Computed values

Si(100)-(2×1):H with one H per dimer Si atom, one impact of a neutral 5 eV H atom, incidence normal to the surface, impact site 0.1 Å from the uppermost Si atom, passing 0.58 Å from H sitting 1.4 Å above the top and 0.10 Å from Si sitting at the top, target at 0 K / r²SCAN molecular dynamics (remark: not checked against measurements; one trajectory, not a mean) / θ$_f$ (scattered H, from normal) 62 ° / lab-frame scattering angle of reflected H w.r.t. its incident direction 118 °
rearranged form of amorphous Si3N4 with F and NH, one impact of a neutral 5 eV H atom, incident along the normal, aimed at a point 0.1 Å from the highest Si atom, on a line that passes 0.69 Å from F 0.6 Å above the top and 0.10 Å from Si 0.8 Å below the top, slab at 0 K / r²SCAN molecular dynamics (remark: not checked against measurements; one trajectory, not a mean; a learned potential made the glass) / θ$_f$ (scattered H, from normal) 67 ° / lab-frame scattering angle of reflected H w.r.t. its incident direction 113 °